Computed values

Task: estimate the r2SCAN meta-GGA result for MgHgSe2 (space group R3m).
Answer: lowest optical phonon frequency at Γ (imaginary shown as negative) 33.04 cm⁻¹ and κph(300 K) perpendicular to the c axis 2.444 W/(m·K)

Task: estimate the DFT (PBEsol) result for CuZnVO4 (space group Cmcm) (remark: doubtful).
Answer: electron effective mass m* 5.04 m₀

Task: estimate the PET-OMat-S (machine-learned potential) result for HfZr5In3N3 (space group Cm).
Answer: isotropic shear modulus μ (Hill approximation) 71.14 GPa, modulus of elasticity (Hill average) 180.1 GPa, ν (Hill average) 0.266, polycrystalline longitudinal sound velocity 5.263 km/s, shear sound speed (polycrystalline) 2.974 km/s and elastic Debye temperature θD 378.8 K

Q: What does DFT (PBEsol) give for V2Ru (space group I4/mmm)?
A: The elastic Debye temperature θD is 517.6 K.

Task: estimate the HSE06 hybrid DFT result for TiTa3 (space group P4/nmm).
Answer: ΔHf 0.1 eV per atom

Task: estimate the r2SCAN meta-GGA result for Co2Sn3Ge (space group Pn-3m).
Answer: ΔHf 0.1 eV per atom

Q: What does r2SCAN meta-GGA give for NaHS (sodium hydrogen sulfide) (space group I4/m) ((001) plane strained biaxially by -1.2%)?
A: The ΔE vs. the undeformed cell is 0.720 meV/atom and the average in-plane normal stress (+ tensile, − compressive) is -0.578 GPa.

Task: estimate the r2SCAN meta-GGA result for CsRbLa2O4 (space group P-6m2) ((0001) plane strained biaxially by +1.5%) (remark: without LO-TO splitting).
Answer: highest-frequency Γ mode without LO–TO splitting 421 cm⁻¹

Q: What does DFT-LDA give for SrBaBr2 (space group R-3m)?
A: The volume per atom is 43 Å^3/atom.

Task: estimate the DFT (PBEsol) result for MgHg3S4 (space group C2/m) (remark: doubtful).
Answer: mean electronic dielectric constant ε∞ 11.66 and long-wavelength index of refraction (isotropic average) 3.414

Q: What does r2SCAN meta-GGA give for Zr3TaC2N2 (space group R-3m) ((0001) plane strained biaxially by -3%) (remark: without LO-TO splitting)?
A: The highest-frequency Γ mode without LO–TO splitting is 665 cm⁻¹.

Task: estimate the PET-OMAD-S (machine-learned potential) result for Y3Ru2Au (space group P4/mmm) (-1.5% strain applied along the [100] axis).
Answer: lowest optical phonon frequency at Γ (imaginary shown as negative) 57.66 cm⁻¹

Q: What does DFT-LDA give for Cs2PoBr5Cl (space group I4mm) (remark: doubtful: it includes the strain energy of another functional's geometry)?
A: The E_mix (ref. Cs2PoBr6 and Cs2PoCl6, both Fm-3m) is 3.500 meV/atom.

Task: estimate the HSE06 hybrid DFT result for Pd6GeSi2 (space group P-62m).
Answer: calculated band gap Eg 0.0 eV

Task: estimate the r2SCAN meta-GGA result for Cd3In3Bi3SeS2 (space group Cm).
Answer: near-Fermi-level density of states (DOS, window half-width ≈ 0.4 eV) 0.076 states/eV per atom

Q: What does r2SCAN meta-GGA give for YLuPAsO8 (space group I-4m2)?
A: The lowest optical phonon frequency at Γ (imaginary shown as negative) is 104.0 cm⁻¹, the mean electronic dielectric constant ε∞ is 3.262, the long-wavelength index of refraction (isotropic average) is 1.806 and the optical birefringence (extraordinary minus ordinary) is 0.102.